Computed values

thermal ALD of NbSi2 on Si-terminated NbSi2(10-12) from NbH3Cp2, then SiH3CH3, doses: 10 Pa for 2 s then 100 Pa for 10 s, with 5 s purges / a mean-field microkinetic model on rev-vdW-DF2 (worse than guessing on published processes) (remark: this model missed its lab check; the model has no sink for the precursor's carbon, so any that stays limits growth; saturation is unsure, as dense layers rebuild the surface; no growth of NbSi2, with solid C favoured; that may be false, as this functional puts deposition too far uphill) / net growth per cycle (GPC) of Nb at 200 °C: 0.00 atoms/nm² / net growth per cycle (GPC) of Si at 200 °C: 0.00 atoms/nm²